RPBE gives substitutional Al on the Ni sublattice paired with a single Ni vacancy in Ni2Al3 (space group No. 164) (remark: not checked against measurements) a binding energy E_b (Ni vacancy and Al on Ni's site, positive = bound) of 0.17 eV.
ωB97M(2)//PBE0-D3(BJ) predicts that the gas-phase reaction AlH(CH3)2 → AlH(CH3) + CH3 (remark: not checked against measurements) has a ΔH_rxn at 298 K of 351.4 kJ mol⁻¹.
optB88-vdW//r2SCAN+rVV10 gives Hf(NO3)4 adsorbed on hydroxylated monoclinic ZrO2 (-111) surface with a bridging OH density of 4.5 nm⁻² (supercell area of 1.33 nm²) (remark: not checked against measurements; includes a rearrangement of the surface; the adsorbed molecule has a nearly broken bond) a molecular adsorption energy (negative if bound) of -3.48 eV.
vdW-DF2 gives SiH4 adsorbed on the clean β-Mo2N(001) surface (intact molecule, surface coverage 0.69 nm^-2) (remark: the same calculation in r2SCAN+rVV10 missed its lab check; the surface is metastable, as it has a lower form; at best metastable, as a reacted form is lower in r2SCAN+rVV10) a ΔE_ads (negative means binding) of -0.17 eV.
r2SCAN+rVV10 predicts that the reaction MoO2Cl2 → MoO2Cl* + Cl* at a full inhibitor layer of HCOOH (bound by HCOOH → CHO2* + ½ H2; 7.2 per nm²), less one molecule per cell, on bare Mo(110) surface (supercell area of 1.54 nm²) (remark: not checked against measurements) has a transition-state energy referenced to the reactants at infinite separation of -1.38 eV, an activation energy E_a referenced to the adsorbed state of 0.86 eV and an energy change of reaction from isolated reactants to adsorbed products of -1.40 eV.
LAK on r2SCAN geometries gives an O atom (bonded to 1 In, 1 Ga and 1 Zn; 3.31 Å from the defect) at interstitial H (charge +1; as a hydroxyl; nearest metals Zn at 2.3 Å, In at 2.6 Å, In at 2.8 Å, Ga at 2.8 Å and Zn at 3.3 Å) in amorphous In-Ga-Zn oxide (In:Ga:Zn = 1:1:2) (remark: such values missed their lab check; a learned potential made the glass) a C_Q(¹⁷O) of 3.60 MHz.
optB88-vdW//rev-vdW-DF2 predicts that H* + MoF2* → HF* + MoF* on Si-terminated Mo3Si(110) (remark: the same calculation in rev-vdW-DF2 missed its lab check; the saddle is only one stage's, and another may be higher; DFT didn't follow the whole path) has an activation energy relative to the separately adsorbed reactants of 1.22 eV.
optB88-vdW//PBE0-D3(BJ) predicts that the gas-phase reaction CH3C(CH3)O → CH3CO + CH3 has a ΔH_rxn at 298 K of 335.7 kJ mol⁻¹.
r2SCAN+rVV10 predicts that perovskite-phase LaLuO3 (pseudomorphic (001) layer, equibiaxial strain +3%, crystal symmetry P21/m) (remark: not checked against measurements) has a strain energy with respect to the stress-free structure of 103.0 meV per formula unit and an average in-plane stress (tensile positive) of 7.5 GPa.
transition-state theory on rev-vdW-DF2//r2SCAN+rVV10 predicts that tricarbonyl(trimethylenemethane)ruthenium adsorbed on a full inhibitor layer of (dimethylamino)trimethylsilane (bound by SiMe3(NMe2) → SiC5H14N* + ½ H2; 0.9 per nm²) on bare NiSi(010), in the setting Pnma, whose b is the shortest axis (1.13 nm² cell) (remark: not checked against measurements; the slab has a lower form; with estimated vibrations) has an Arrhenius desorption activation energy of the intact molecule at 250 °C of 0.82 eV, a base-10 logarithm of the rate constant for desorption of the intact molecule in s⁻¹ at 150 °C of 10.0, a base-10 logarithm of the rate constant for desorption of the intact molecule in s⁻¹ at 250 °C of 11.8 and a base-10 logarithm of the rate constant for desorption of the intact molecule in s⁻¹ at 350 °C of 13.1.
DD-r2SCAN predicts that a complex of a silicon atom occupying an aluminum lattice site and a vacancy on the oxygen sublattice in θ-Al2O3 (space group No. 12) (charge-state-specific ground-state geometry) (remark: the supercell may bias an open shell's anisotropy; not checked against measurements) has a lowest principal elastic dipole moment at charge 0 (positive sign: defect expands the lattice) of -11.4 eV, an intermediate principal elastic dipole component, charge 0 (sign convention: positive = expansive) of -3.5 eV and a largest principal value of the elastic dipole tensor in charge state 0 (positive for lattice expansion) of 2.2 eV.
transition-state theory on ωB97M-V//PBE0-D3(BJ) predicts that the gas-phase reaction SeH(NiPr2) → SeH(NHiPr) + propene (remark: not checked against measurements) has a log10(k∞/s⁻¹) at 200 °C of -17.0, a log10(k∞/s⁻¹) at 300 °C of -11.7 and a log10(k∞/s⁻¹) at 400 °C of -7.9.
r2SCAN predicts that hydrogen interstitial defect in a-In-Zn-O, In/Zn = 1/3 (charge state -1, H–Zn bonds 1.62 and 1.76 Å, H–In bond 2.20 Å, shortest H–O distance 2.49 Å) (remark: a learned potential made the glass; this method's wavenumbers just missed their lab check) has a frequency of the highest harmonic H mode of 1718 cm⁻¹ and a Bader charge of H of -0.47 e.
optB88-vdW//r2SCAN+rVV10 gives the reaction OH* + aniline → NHPh* + H2O on amorphous SiO2 with 4.1 OH per nm² (1.45 nm² cell) (remark: not checked against measurements; one patch of a glass that a learned potential made; the gaseous product is hardly bound there; the slab has a lower form) an energy change of reaction from isolated reactants to adsorbed products of 0.44 eV.
HSE06 on r2SCAN geometries predicts that an O atom (bonded to 2 In and 2 Ga; 3.82 Å from the defect) at interstitial H (charge +1; as a hydroxyl; nearest metals Zn at 2.2 Å, Zn at 2.4 Å, In at 2.5 Å, Ga at 2.7 Å and Ga at 2.8 Å) in amorphous InGaZnO4 (a-InGaZnO4) (remark: such values missed their lab check; a learned potential made the glass) has a C_Q(¹⁷O) of 1.68 MHz.
B2GP-PLYP-D3(BJ)//ωB97X-D3(BJ) predicts that the gas-phase electron-impact dissociative ionization e + GeHFCl → GeHF⁺ + Cl + 2e (remark: not checked against measurements) has a thermochemical onset at 0 K of 12.24 eV.